Calculated properties

LAK on r2SCAN geometries predicts that a Zn atom (neighbours O at 1.95, 1.96 and 1.97 Å; nearest metal Zn at 2.79 Å; 2.14 Å from the defect) at an O vacancy holding one H (charge 0; as H on metal; the missing O was bonded to 1 In and 2 Zn; nearest metals Zn at 1.8 Å, In at 1.9 Å, Zn at 2.1 Å, Zn at 2.5 Å and Zn at 3.2 Å) in amorphous InGaZnO4 of low density (5.24 g/cm³) (remark: a learned potential made the glass; this form is never the stable one in HSE06) has a net s spin on the atom (in its PAW sphere) of 0.005 electrons, a net p spin on the atom (in its PAW sphere) of 0.016 electrons and a net d spin on the atom (in its PAW sphere) of 0.013 electrons.